DFT results

Cu₂CdSiSSe₃ in Cm, #8, tellurium at the sulfur position, site fraction 1/4 by DFT-PBEsol → energy of substitution 1.02 eV
Cd₄Hg₃SeTe₆ in P1, #1, arsenic at the tellurium position (site 3 of 6), site fraction 1/12 by hybrid DFT (HSE06) → energy of substitution 1.71 eV
Al₆Ge₅ in R-3c, #167, nickel at the aluminum position, site fraction 1/24 by DFT (LDA) (remark: doubtful: it includes the strain energy of another functional's geometry) → energy of substitution 0.77 eV
Mg2SnSiN4 in I-42m, Al substituting for Si, 1 in 5 by hybrid DFT (HSE06) (remark: doubtful: it includes the strain energy of another functional's geometry) → energy of substitution 2.50 eV
YAg8Al4 in C2/m, Li substituting for Ag (12-fold site), 1 in 16 by SevenNet-0 (machine-learned potential) → energy of substitution -0.25 eV
PtSi3As2 in P1, Au substituting for Pt (site 2 of 2), 1 in 6 by DFT (r2SCAN) → energy of substitution 2.35 eV
ZrSn₃S₆Se₂ in P3m1, #156, arsenic at the sulfur position (site 4 of 6), site fraction 1/18 by r²SCAN+D3(BJ) → energy of substitution 2.17 eV
MgHg3Se2Te2 in Cmm2, As substituting for Se, 1 in 8 by DFT-PBEsol → energy of substitution 1.36 eV
gamma-TiAl, barium at the titanium position, site fraction 1/16 by OFR2 (remark: doubtful: it includes the strain energy of another functional's geometry) → energy of substitution 4.09 eV
Sr2AgGa in Amm2, Ba substituting for Sr (next to 4 Ag and 3 Ga), 1 in 12 by BEEF-vdW (remark: doubtful: it includes the strain energy of another functional's geometry) → energy of substitution 0.09 eV
Ba2WO5 in Pnma, Au substituting for W, 1 in 4 by hybrid DFT (HSE06) (remark: doubtful: it includes the strain energy of another functional's geometry) → energy of substitution 12.50 eV
NaTlO₂ in P6₃/mmc, #194, mercury at the sodium position, site fraction 1/8 by TM (remark: doubtful: it includes the strain energy of another functional's geometry) → energy of substitution 2.46 eV
Ga₇P₂As₅ in I-4m2, #119, bismuth at the arsenic position (site 3 of 3), site fraction 1/10 by PET-MAD-S 1.6 (machine-learned potential) → energy of substitution 1.28 eV
Ba₃SiCl₂ in Immm, #71, tellurium at the chlorine position, site fraction 1/10 by DFT-PBEsol (remark: doubtful: it relaxed to a cell whose proportions differ from the given one's by over 8%) → energy of substitution 1.06 eV
ordered In₀.₆Ga₀.₄N in Imm2, #44, oxygen at the nitrogen position (site 3 of 3), site fraction 1/15 by DFT (r2SCAN) → energy of substitution -2.09 eV
LaCr₄Al₈ in C2/m, #12, lead at the aluminum position (14-fold site), site fraction 1/16 by DFT-PBEsol → energy of substitution 1.15 eV
Ti₂Pd₃In in P-3m1, #164, scandium at the titanium position (next to 3 In, 8 Pd and 3 Ti), site fraction 1/12 by PET-MAD-S 1.6 (machine-learned potential) → energy of substitution -0.85 eV
Pb₃Sn₃S₄Se₂ in P-1, #2, aluminum at the tin position (next to 3 S and 3 Se), site fraction 1/9 by DFT (LDA) (remark: doubtful: it includes the strain energy of another functional's geometry) → energy of substitution 0.64 eV
Bi₃AsS₃ in P2₁/m, #11, germanium at the arsenic position, site fraction 1/4 by hybrid DFT (HSE06) (remark: doubtful: it includes the strain energy of another functional's geometry) → energy of substitution 1.50 eV
In8SeS7 in Pm, Br substituting for S (site 1 of 7), 1 in 14 by DFT (r2SCAN) → energy of substitution 0.98 eV
La₂CoPdC in P4/mmm, #123, cadmium at the palladium position, site fraction 1/6 by r²SCAN-L (remark: doubtful: it includes the strain energy of another functional's geometry) → energy of substitution 0.91 eV
InSb-IV in Cmcm, #63, silver at the indium position (site 2 of 2), site fraction 1/12 by PET-OMat-S (machine-learned potential) (remark: doubtful: this method may have relaxed the cell to another structure than the given one) → energy of substitution 0.38 eV
ZnV₂O₄ in I4₁/amd, #141, lithium at the vanadium position, site fraction 1/8 by DFT-PBEsol → energy of substitution -1.05 eV
MoSCl3 in P-1, Se substituting for Cl (site 2 of 3), 1 in 24 by DFT (LDA) (remark: doubtful: it includes the strain energy of another functional's geometry) → energy of substitution 1.09 eV
CsNaMg₂Sb₂ in P4mm, #99, bismuth at the antimony position (site 2 of 2), site fraction 1/8 by DFT-PBEsol → energy of substitution 0.31 eV
W3Ru in Pm-3n, Zr substituting for W, 1 in 24 by MS0 (remark: doubtful: it includes the strain energy of another functional's geometry) → energy of substitution -0.19 eV
BeZnGe₂N₄ in I-4, #82, gallium at the germanium position (site 2 of 2), site fraction 1/10 by PBEsol+D3 (remark: doubtful: it includes the strain energy of another functional's geometry) → energy of substitution 1.33 eV
Sc₂Ni₄GaGe₃ in P-4m2, #115, tin at the gallium position, site fraction 1/4 by DFT (r2SCAN) → energy of substitution 0.95 eV
Sc6FeZn5 in C2/m, Y substituting for Sc (next to 1 Fe, 6 Sc and 7 Zn), 1 in 12 by PET-OMAD-S (machine-learned potential) → energy of substitution 0.30 eV
PdAu₆Sn in P-6m2, #187, lead at the tin position, site fraction 1/6 by r²SCAN-L (remark: doubtful: it includes the strain energy of another functional's geometry) → energy of substitution 0.25 eV
Au₂ZnAt₄ in P-42m, #111, magnesium at the gold position, site fraction 1/8 by DFT-PBEsol → energy of substitution -1.15 eV
Ca₂Ni₄PAs₃ in P-4m2, #115, selenium at the phosphorus position, site fraction 1/4 by SG4 → energy of substitution 0.27 eV